First-principles data

- Cd2ZnMgO4 (Cmc21, No. 36), ε_biax = -3.6% in the (010) plane: r2SCAN longest O bond length in the first coordination shell 2.239 angstrom, ε_zz (z normal to the (010) plane) 4.392 %